[r²SCAN+rVV10] wurtzite-structure GaN containing 8.33 at.% calcium and 8.33 at.% zirconium relative to total cations, (0001) thin film under -2% biaxial strain, one quasirandom Ga40Ca4Zr4N48 supercell: mean Bader charge of Ga = 1.65 e, mean Bader charge of Ca = 1.45 e, mean Bader charge of Zr = 2.30 e, mean Bader charge of N = -1.69 e
[r²SCAN+rVV10] wurtzite-structure GaN containing 25 at.% calcium and 25 at.% zirconium relative to total cations, stress-free, Ga24Ca12Zr12N48 SQS supercell, one configuration: mean Bader charge of Ga = 1.62 e, mean Bader charge of Ca = 1.45 e, mean Bader charge of Zr = 2.25 e, mean Bader charge of N = -1.74 e
[r²SCAN+rVV10] wurtzite-structure GaN containing 25 at.% magnesium and 25 at.% hafnium relative to total cations, stress-free, Ga24Mg12Hf12N48 SQS supercell, one configuration: mean Bader charge of Ga = 1.64 e, mean Bader charge of Mg = 1.70 e, mean Bader charge of Hf = 2.32 e, mean Bader charge of N = -1.82 e
[r²SCAN+rVV10] wurtzite GaN with Mg on 8.33% of the cation sites and Ta on 4.17% of the cation sites, stress-free, one quasi-random Ga42Mg4Ta2N48 cell: mean Bader charge of Ga = 1.66 e, mean Bader charge of Mg = 1.70 e, mean Bader charge of Ta = 2.51 e, mean Bader charge of N = -1.70 e
[r²SCAN+rVV10] wurtzite GaN with Sc on 33.3% of the cation sites, stress-free, one quasi-random Ga32Sc16N48 cell: mean Bader charge of Ga = 1.64 e, mean Bader charge of Sc = 1.89 e, mean Bader charge of N = -1.73 e
[r²SCAN+rVV10] Y-doped wurtzite GaN with Y on 33.3% of cation sites, (0001) thin film under -2% biaxial strain, one quasirandom Ga32Y16N48 supercell: mean Bader charge of Ga = 1.62 e, mean Bader charge of Y = 1.97 e, mean Bader charge of N = -1.74 e
[r²SCAN+rVV10] polar Pca2₁ Hf0.5Zr0.5O2 containing Ga on 12.5% of cation sites together with compensating O-site vacancies on 3.12% of O sites, (111) thin film under +2% biaxial strain, one quasirandom Hf14Zr14Ga4O62 supercell (remark: the polar phase is strongly distorted): mean Bader charge of Ga = 2.00 e, mean Bader charge of Hf = 2.72 e, mean Bader charge of Zr = 2.68 e, mean Bader charge of O = -1.35 e
[r²SCAN+rVV10] Sc-doped wurtzite GaN with Sc on 25% of cation sites, (0001) thin film under -3% biaxial strain, one quasirandom Ga36Sc12N48 supercell: mean Bader charge of Ga = 1.66 e, mean Bader charge of Sc = 1.88 e, mean Bader charge of N = -1.71 e